DFT results

Task: estimate the HSE06+SOC result for the junction between InAs and AlAs₀.₇₅Sb₀.₂₅, coherently strained to (001)-oriented In₀.₇₅Al₀.₂₅As.
Answer: CBO (second layer − the first layer) 0.887 eV, VBO (first layer − the second layer) 0.164 eV, calculated energy gap of the first layer 0.316 eV and calculated energy gap of the second layer 1.37 eV

Task: estimate the r²SCAN+rVV10 result for a film of P6₃mc GaN(112̄0) on Pnma MoO₃(100).
Answer: separation work 0.814 J/m^2, minimum interfacial distance 2.00 Å and interface dipole barrier -0.604 eV

Task: estimate the r²SCAN result for the (103) surface of Ta4Ga2N (space group P4/mmm).
Answer: specific surface energy 1.69 J/m^2

Task: estimate the r²SCAN+rVV10 with HSE06 band edges result for Pna2₁ MgSiN₂(010) on top of F4̄3m BN(110).
Answer: VBO (film − the substrate) -0.472 eV and CBO (film − the substrate) -0.676 eV

Q: What does r²SCAN give for NH4Li3CaLu3BeF17 (space group R3)?
A: The calculated density is 4.82 g cm⁻³, the energy relative to the most stable decomposition products is 83 meV per atom and the E_coh is 5.05 eV atom⁻¹.

Task: estimate the r²SCAN result for Hf5ZnB8 (space group Pmma).
Answer: calculated VBM–CBM gap 0.00 eV

Q: What does PBEsol give for Zr₁₈Mo₈B₃ (space group C2/m, No. 12)?
A: The calculated density is 7.48 g cm⁻³, the energy relative to the most stable decomposition products is 73 meV per atom and the DOS at E_F is 0.84 per eV per atom.

Task: estimate the r²SCAN+rVV10 result for a film of P4₂/mnm IrO₂(110) on P6/mmm YSi₂(101̄0).
Answer: separation work 3.48 J/m^2, minimum interfacial distance 1.71 Å and Φ(film) − Φ(substrate) 1.46 eV

Q: What does r²SCAN+rVV10 give for a film of I4/mmm NbPd₃(001) on Cmm2 V₂MoO₈(100)?
A: The minimum interfacial distance is 1.80 Å and the interface dipole barrier is -1.63 eV.

Task: estimate the r²SCAN+rVV10 with HSE06 band edges result for I4/mmm SrO₂(001) on top of Fm3̄m BaS(100).
Answer: VBO (film − the substrate) -1.07 eV and CBO (film − the substrate) 0.565 eV

Q: What does r²SCAN+rVV10 give for R-3m Y2C(0001) on Fm-3m LaSb(100), fit 2?
A: The separation work is 1.61 J/m^2, the minimum interfacial distance is 3.19 Å and the Φ(film) − Φ(substrate) is -0.00821 eV.

Task: estimate the r²SCAN+rVV10 result for a film of Fm3̄m Pt(100) on P4/mmm MnPd(001).
Answer: separation work 6.13 J/m^2, minimum interfacial distance 2.64 Å and Φ(film) − Φ(substrate) 1.36 eV